Simulation summary

AgBa₂Pd₃Sb₄ in No. 115, neutral B in an interstitial position, periodic cell with 30 atoms by r2SCAN+rVV10 => density of states N(E) averaged over approximately EF ± 0.4 eV 0.354 states/eV per atom